Computed values

[r²SCAN+U shifted to the HSE06 gap] Fr2NaMoF6 (Fm-3m): onset of direct absorption at 10 per μm = 7.80 eV, direct absorption at 589 nm = 0.00 per μm, efficiency of an ideal solar cell 0.5 μm thick by direct absorption = 0.0 %